Simulation summary

compound & symmetry & case & functional & remark & equilibrium activation energy Q for diffusion via Si vacancies in the Ti-rich limit, measured from its lowest-energy site [eV] & equilibrium activation energy Q for diffusion via Si vacancies in the Si-rich limit, measured from its lowest-energy site [eV] \\
\hline
titanium silicide TiSi$_{2}$ & Fddd & Sb solute, chemical potentials bounded by the elemental phases or spontaneous vacancy formation, competing compounds not considered & r2SCAN meta-GGA & this method missed its lab check & 2.10 & 2.89 \\